Task: estimate the r2SCAN+rVV10 result for a bilayer of MoSSe (S-Mo-Se from the bottom) on WSe2 in AbA AcA stacking (sites lettered from the bottom, anions in capitals, strained to a common lattice) (remark: not checked against measurements).
Answer: relative energy with respect to AbA BaB stacking 72.73 meV per unit cell, van der Waals gap (distance between facing atomic planes) 3.746 Å and Δφ (electrostatic potential in vacuum, above minus below) 666.9 mV

Q: What does HSE06-D3(BJ) on r2SCAN+rVV10 geometries give for a bilayer of H-MoSTe (Te-Mo-S from the bottom) on WSe2 in AbA AcA stacking (registry given bottom first, anions in caps, strained to a shared lattice constant a) (remark: not checked against measurements; sensitive to the layer spacing, which this method didn't relax)?
A: The relative energy with respect to AbA BaB stacking is 150.53 meV per unit cell.

Task: estimate the r2SCAN+rVV10 result for a bilayer of H-MoSTe (Te-Mo-S from the bottom) on MoSe2 with its upper layer shifted 5/12 of the cell's long diagonal from AbA AcA stacking (sites lettered from the bottom, anions in capitals, strained to a common lattice, AbA BaB is at 1/3) (remark: not checked against measurements).
Answer: relative energy with respect to AbA BaB stacking 12.27 meV per unit cell, van der Waals gap (distance between facing atomic planes) 3.499 Å and Δφ (electrostatic potential in vacuum, above minus below) -1401.3 mV

Task: estimate the optB86b-vdW result for a bilayer of WSSe (S-W-Se from the bottom) on MoSSe (S-Mo-Se from the bottom) in AbA CbC stacking (registry given bottom first, anions in caps, strained to a shared lattice constant a) (remark: not checked against measurements; sensitive to the choice of valence shells).
Answer: relative energy with respect to AbA BaB stacking 19.69 meV per unit cell and van der Waals gap (distance between facing atomic planes) 3.214 Å

Q: What does rev-vdW-DF2 give for a bilayer of MoSSe (S-Mo-Se from the bottom) in AbA CbC stacking (sites lettered from the bottom, anions in capitals) (remark: not checked against measurements; sensitive to the choice of valence shells)?
A: The relative energy with respect to AbA BaB stacking is 19.61 meV per unit cell and the van der Waals gap (distance between facing atomic planes) is 3.165 Å.

Task: estimate the r2SCAN+rVV10 result for a bilayer of MoSSe (Se-Mo-S from the bottom) on MoSe2 in AbA AcA stacking (registry given bottom first, anions in caps, strained to a shared lattice constant a) (remark: not checked against measurements).
Answer: relative energy with respect to AbA BaB stacking 70.61 meV per unit cell, van der Waals gap (distance between facing atomic planes) 3.847 Å and Δφ (electrostatic potential in vacuum, above minus below) -727.3 mV